{"formula": "zinc blende MgSe", "sg": "F-43m", "case": "Au substituting for Mg (AuMg), 1 of 27 replaced", "xc": "DFT (PBEsol)", "lattice constant a [Å]": 5.935, "mean distance from the doped site to its 4 nearest neighbours [Å]": 2.582, "change in volume per atom [%]": -0.087}
{"formula": "rock-salt NbC", "sg": "Fm-3m", "case": "(110) surface, 7.9 Å film", "xc": "DFT (PBEsol)", "density of states within about 0.2 eV of the Fermi level [states/eV per atom]": 0.529}